Simulation summary

| Crystal | Space group | Case | Functional | Remark | Result |
|---|---|---|---|---|---|
| Si2H6 on the Ni-terminated (100) surface of δ-Ni2Si (axes b < a < c) bearing 13.4 Si atoms per nm² | - | periodic surface cell of 1.05 square nanometres | rev-vdW-DF2 | - | longest Si-H bond length within the adsorbate 1.50 Å; Si-Si bond length within the adsorbate 2.35 Å |
| GaN(0001)–Al2SiO5 interface structure | - | N atom (bonded to 3 Ga at 1.90 to 1.92 Å and 1 Al at 2.06 Å; 3.3 Å from the defect's centre; 1.0 Å into the GaN from the interface at the N face (000-1) of GaN) at an N dangling bond (backed by three Ga) with S in place of the N (charge 0; 0.6 Å into the GaN from the interface at the N face (000-1) of GaN) in a stack | PBEsol ΔSCF on HSE06 geometries | atoms' shifts narrowly missed their lab check; one small model of the interface | core-level N 1s binding-energy shift (relative to the mean line inside the GaN without the defect) -0.61 eV; initial-state part of the N 1s shift (relative to the mean line inside the GaN without the defect) -0.81 eV; final-state (screening) part of the N 1s shift (relative to the mean line inside the GaN without the defect) 0.20 eV |
| α-Al2O3 | R-3c | point defect In_{Al}, N↑ − N↓ equivalent to 1 μB at q = +1 and 0 μB at q = 0 | HISS + one-dimensional multiphonon theory with HSE06 coupling | from an extrapolated curve; other routes probably dominate; such values missed their lab check badly, and real capture can be far faster | direct multiphonon capture cross-section at 300 K (hole capture at charge 0) 4e-18 cm² |
| the reaction Ru(CH2CHCH2)2(cod)* → Ru(CH2CHCH2)2* + cod* on Ru(0001) precovered with 7.5 CO per nm² | - | 1.59 nm² cell, cod: 1,5-cyclooctadiene | RPBE//rev-vdW-DF2 | only an estimate, as no saddle converged; the reactant is unbound in this method, so this means little | activation barrier from the adsorbed reactant 2.94 eV |
| cubic Y2O3 | - | O_{i}-Al_{Y}, charge 0, on the Y site with 6 O at 2.25 to 2.33 Å, atom: O with 1 O at 1.49 Å, 1 Al at 1.92 Å and 2 Y at 2.46 to 2.61 Å, part of the defect | PBEsol ΔSCF on r2SCAN geometries | such values missed their lab check | core-level O 1s binding-energy shift (relative to the perfect crystal) 2.54 eV |
| the reaction NH2* → NH* + H* on Ru/Si-terminated CsCl-type RuSi(110) precovered with 14.4 Si per nm² | - | 0.97 nm² cell | rev-vdW-DF2 | not checked against measurements; the surface itself rearranges | reaction energy (each species adsorbed separately) -0.30 eV |
| (100)-oriented Si0.5Ge0.5 in the 2×1 dimer reconstruction with one chemisorbed Cl at every dimer atom | - | Ru atom (in O3Ru; bonded to 3 O, and to Ge of the surface) of reacted RuO4 (split into O2Ru (on Ge and Si), O (on Ge and Si) and O (on Si)), 0.82 nm⁻² coverage | r2SCAN+rVV10 | one random arrangement of the alloy; other products may be lower | shortest bond length Ru-O 1.63 Å; longest bond length Ru-O 2.22 Å; bond length Ru-Ge (to the surface) 2.43 Å; height above the adsorbate-free surface's top heavy atom -0.5 Å |
| amorphous In-Ga-Zn oxide (In:Ga:Zn = 1:1:4) | - | Ga atom (bonded to 4 O; 3.90 Å from the defect) at an O vacancy holding two H (charge +2; as one H on metal and a hydroxyl; the missing O was bonded to 1 In, 1 Ga and 2 Zn; nearest metals Ga at 1.9 Å, Zn at 2.0 Å, In at 2.6 Å, Ga at 3.3 Å and Zn at 3.5 Å) | DFT-r2SCAN | not checked against measurements; a learned potential made the glass; the structure isn't a minimum in HSE06; without the cell's charged background, about 0.2 eV higher per unit of positive charge; with the core hole its sign may differ | initial-state Ga 1s binding-energy shift (relative to its element's mean in the defect-free film) -0.04 eV; initial-state Ga 1s binding-energy shift (relative to the same atom without the defect) 0.09 eV |
| amorphous oxide of In and Ga in the atomic ratio 1:2 | - | O atom (bonded to 2 In and 1 Ga at 1.85 to 2.20 Å), quenched, defect-free, sample ID 7 | r2SCAN with semicore states | such values missed their lab check; a learned potential made the glass | quadrupole coupling C_Q of ¹⁷O 4.66 MHz |
| zinc-blende InAs | F-43m | F on As's site, charge +2, F relaxed off the site | PBEsol (partly with r2SCAN force constants) + T-matrix | not checked against measurements; the defect's scattering is probably a little low; a charged defect's resonance can depend on the cell's size; the host's gap nearly or wholly closes in this functional; rough, as a distortion around the defect is nearly unstable | lowest resonant phonon-scattering frequency (sharp or broad, from the scattering phase shifts) 1.2 THz |
| GB diffusion of C in fcc Ir, Σ9 (114)[1-10] symmetric tilt boundary | - | - | DFT-PBEsol | the same calculation in r2SCAN missed its lab check | segregation energy from its most stable site in bulk Ir (negative if bound) -1.74 eV |
| amorphous oxide of Ga and Zn in the atomic ratio 1:2 | - | O atom (neighbours Zn at 1.94 Å (which has 4 O), Zn at 1.95 Å (4 O), Zn at 1.96 Å (4 O), Zn at 2.10 Å (5 O)), melt-quench model no. 3, without defects, 1 eV smearing, energy calibration from the experimental ZnO peak position | r2SCAN with half a core hole | such values missed their lab check; a learned potential made the glass | onset of the O K-edge absorption (where the cross-section reaches 0.25 Mb) 531.87 eV; centroid of the O K-edge absorption (over 528 to 548 eV) 538.83 eV; peak energy of the O K-edge absorption (1st of 2 peaks) 537.0 eV; peak energy of the O K-edge absorption (2nd of 2 peaks) 545.6 eV |